Calculated properties

We ran r2SCAN+rVV10 on a single Co adatom on Cu(111) with Bi in a quarter of its top layer (remark: the added element's arrangement is assumed) and found that its distance to the closest Cu atom at the energetically most favorable site is 2.41 angstrom, its elevation above the unadsorbed surface's outermost atom at the energetically lowest site is 0.84 angstrom, its Bader charge q in the most favorable site is 0.20 e and its abs(ms) of the adatom from Hirshfeld partitioning, lowest-energy adsorption site is 2.06 μB.